Calculated properties

Within DD-RSH-CAM, Fe incorporated on the Mn sublattice in LiMnPO4 in Cmcm (substituted fraction x = 1/4) (remark: not the ground state) is found to have a computed ε(lowest unoccupied) − ε(highest occupied) of 6.736 eV, a net magnetic moment of the simulation cell (spin only) of 19 μB and a largest atomic spin magnetic moment of 4.494 μB. Within PBEsol, Te incorporated on the Sb sublattice (site 1 of 7) in In2Ga5Sb7 in Cm (x_Te = 14.3%) is found to have a computed ε(lowest unoccupied) − ε(highest occupied) of 0.000 eV. In substituting for Sn (site 2 of 3) in Sn3GeSi6 in R3m (1 in 12) was studied in r2SCAN (remark: doubtful: the moment doesn't fit the electron count, so bands are partly filled on this k-mesh), where its computed ε(lowest unoccupied) − ε(highest occupied) equals 0.000 eV. A neutral F-site vacancy in MoZnInF6 in P312 (27 atoms per supercell) was studied in HSE06, where its computed ε(lowest unoccupied) − ε(highest occupied) equals 1.690 eV, its net magnetic moment of the simulation cell (spin only) equals 10 μB and its largest atomic spin magnetic moment equals 2.857 μB. Within SG4, a neutral P vacancy (site 3 of 3) in Ga7P3Sb4 in Cm (42-atom cell) is found to have a computed ε(lowest unoccupied) − ε(highest occupied) of 0.000 eV. Zn incorporated on the Ga sublattice (site 1 of 2) in GaB2P3 in P3m1 (substituted fraction x = 1/8) was studied in r2SCAN, where its computed ε(lowest unoccupied) − ε(highest occupied) equals 0.000 eV. A neutral As-site vacancy (site 5 of 5) in Ga3Al3PAs5 in Pm (24 atoms per supercell) was studied in PBEsol, where its computed ε(lowest unoccupied) − ε(highest occupied) equals 0.000 eV. AgCu2BiF8 in I422 was studied in HSE06, where its computed ε(lowest unoccupied) − ε(highest occupied) equals 3.661 eV and its largest atomic spin magnetic moment equals 0.823 μB. Within r²SCAN0, Mo substituting for Sn in SrSnO3 in Imma (1 in 8) is found to have a computed ε(lowest unoccupied) − ε(highest occupied) of 3.100 eV and a net magnetic moment of the simulation cell (spin only) of 2 μB. Cu2GaAlSe4 in I-42m was studied in vdW-DF3-opt1, where its computed ε(lowest unoccupied) − ε(highest occupied) equals 0.135 eV. Ba3Tb2O5Cl2 in I4/mmm was studied in HISS, where its computed ε(lowest unoccupied) − ε(highest occupied) equals 4.791 eV and its largest atomic spin magnetic moment equals 5.849 μB. Within HSE06, Fe incorporated on the Zn sublattice in 2H-ZnSe (x_Fe = 25%) (remark: doubtful: the run may have ended in a false, metastable or unconverged electronic or spin state) is found to have a computed ε(lowest unoccupied) − ε(highest occupied) of 0.000 eV. Cl incorporated on the S sublattice (site 4 of 4) in PbZnS2 in P3m1 (substituted fraction x = 1/16) was studied in HSE06+D3(BJ) (remark: doubtful: the run may have ended in a false, metastable or unconverged electronic or spin state), where its computed ε(lowest unoccupied) − ε(highest occupied) equals 0.000 eV, its net magnetic moment of the simulation cell (spin only) equals 0.500 μB and its largest atomic spin magnetic moment equals 0.064 μB. Sr incorporated on the K sublattice in KNaNb2O6 in Pm (substituted fraction x = 1/4) was studied in HSE06, where its computed ε(lowest unoccupied) − ε(highest occupied) equals 0.000 eV. Within LDA, SnSiGe2 in P3m1 is found to have a computed ε(lowest unoccupied) − ε(highest occupied) of 0.000 eV. InGa7AsSb7 in R3m was studied in HSE06, where its computed ε(lowest unoccupied) − ε(highest occupied) equals 0.171 eV. Within r²SCAN+D3(BJ), TiPtS3Se in P3m1 is found to have a computed ε(lowest unoccupied) − ε(highest occupied) of 0.135 eV. Pt incorporated on the In sublattice in α-CuInSe2 (substituted fraction x = 1/8) was studied in HSE06 (remark: doubtful: the cell isn't fully relaxed), where its computed ε(lowest unoccupied) − ε(highest occupied) equals 0.000 eV. Within PBEsol, N substituting for O (site 4 of 5) in BaSrTa2O7 in Immm (1 in 28) is found to have a computed ε(lowest unoccupied) − ε(highest occupied) of 0.615 eV. S incorporated on the P sublattice (next to 3 P) in P2Se in P21/m (substituted fraction x = 1/16) was studied in r²SCAN+D3(BJ), where its computed ε(lowest unoccupied) − ε(highest occupied) equals 0.000 eV. Within DD-PBE0, As incorporated on the Al sublattice in orthorhombic GdAlO3 (substituted fraction x = 1/8) is found to have a computed ε(lowest unoccupied) − ε(highest occupied) of 5.136 eV, a net magnetic moment of the simulation cell (spin only) of 56 μB and a largest atomic spin magnetic moment of 6.930 μB. Within DD-r²SCANH, Li substituting for Si in Lu2SiO5 in P21/c (1 in 4) is found to have a computed ε(lowest unoccupied) − ε(highest occupied) of 4.123 eV, a net magnetic moment of the simulation cell (spin only) of 3 μB and a largest atomic spin magnetic moment of 0.737 μB. Within SOGGA, Zr incorporated on the Ru sublattice in B20 RuGe in P213 (substituted fraction x = 1/16) (remark: doubtful: the moment doesn't fit the electron count, so bands are partly filled on this k-mesh) is found to have a computed ε(lowest unoccupied) − ε(highest occupied) of 0.000 eV. Within r²SCAN+D3(BJ), Nb incorporated on the Mo sublattice in SnW2MoS8 in P-6m2 (substituted fraction x = 1/4) is found to have a computed ε(lowest unoccupied) − ε(highest occupied) of 0.000 eV. A neutral Sn-on-S antisite (site 2 of 5) in Hf2Sn2S5Se3 in Pm (24-atom cell) was studied in rVV10 (remark: doubtful: the cells may differ in a second way, such as a distortion that only some of them made, so their differences needn't come from the stated change), where its computed ε(lowest unoccupied) − ε(highest occupied) equals 0.000 eV. I incorporated on the S sublattice (4-fold site) in chalcostibite CuSbS2 (x_I = 12.5%) was studied in HSE06, where its computed ε(lowest unoccupied) − ε(highest occupied) equals 0.000 eV. Ni incorporated on the Ge sublattice in beta-Ge3N4 (x_Ni = 16.7%) was studied in HSE06 (remark: doubtful: the moment doesn't fit the electron count, so bands are partly filled on this k-mesh), where its computed ε(lowest unoccupied) − ε(highest occupied) equals 0.000 eV, its net magnetic moment of the simulation cell (spin only) equals 2.5 μB and its largest atomic spin magnetic moment equals 1.693 μB. A neutral Br-site vacancy in K3OBr in P4/mbm (30 atoms per supercell) was studied in GW (G₀W₀@HSE06), where its computed ε(lowest unoccupied) − ε(highest occupied) equals 1.654 eV. A Mn substitutional (site 1 of 2) in Ge in P43212 (substituted fraction x = 1/48) was studied in r²SCAN+rVV10, where its computed ε(lowest unoccupied) − ε(highest occupied) equals 0.000 eV. S substituting for Te in stannite Cu2HgSiTe4 in I-42m (1 in 16) was studied in PBEsol, where its computed ε(lowest unoccupied) − ε(highest occupied) equals 0.017 eV. Au substituting for Pd in SrPdF5 in C2/c (16.7% Au) was studied in HSE06 (remark: doubtful: the run may have ended in a false, metastable or unconverged electronic or spin state), where its computed ε(lowest unoccupied) − ε(highest occupied) equals 0.000 eV. Within HSE06, Hg incorporated on the Al sublattice in antiperovskite Y3AlC (substituted fraction x = 1/8) (remark: doubtful: the moment doesn't fit the electron count, so bands are partly filled on this k-mesh) is found to have a computed ε(lowest unoccupied) − ε(highest occupied) of 0.000 eV, a net magnetic moment of the simulation cell (spin only) of 0.750 μB and a largest atomic spin magnetic moment of 0.113 μB.